Calculated properties

When TiSi2 thermal ALD with sequential Ti[N(CH3)2]4 and SiH3N(CH3)2 pulses on Si-terminated C54-type TiSi2(111) (doses: 10 Pa for 2 s then 100 Pa for 10 s, with 5 s purges) is calculated with a mean-field microkinetic model on optB88-vdW//rev-vdW-DF2 (worse than guessing on published processes) (remark: this model missed its lab check; growth from the precursor alone may be false; the model has no sink for the precursor's carbon, so any that stays limits growth; saturation is unsure, as dense layers rebuild the surface; no growth of TiSi2, with solid Si3N4 favoured; that may be false, as this functional puts deposition too far uphill), the net growth per cycle (GPC) of Si at 100 °C is 0.00 atoms/nm² and the net growth per cycle (GPC) of Ti at 100 °C is 0.00 atoms/nm².

When thermal ABC-type ALD of WSi2 (A = WO2Cl2, B = SiCl4, C = H2) on Si-terminated tetragonal WSi2(112) (doses: 10 Pa for 2 s then 100 Pa for 10 s then 100 Pa for 10 s, with 5 s purges) is calculated with a mean-field microkinetic model on RPBE//rev-vdW-DF2 (worse than guessing on published processes) (remark: this model missed its lab check; some by-products' volatility is assumed; saturation is unsure, as dense layers rebuild the surface; no growth of WSi2; that may be false, as this functional puts deposition too far uphill; not yet steady), the net growth per cycle (GPC) of Si at 400 °C is 0.00 atoms/nm² and the net growth per cycle (GPC) of W at 400 °C is 0.00 atoms/nm².